tetragonal CeC2, (110) face, 10.5 Å film by MACE-MPA-0 (machine-learned potential) → surface energy 0.83 J/m^2
ZrSc6S8 (space group Fm-3m), neutral S interstitial, 30-atom cell, from the pure elements by MS0 (remark: doubtful: it includes the strain energy of another functional's geometry) → defect formation energy 2.37 eV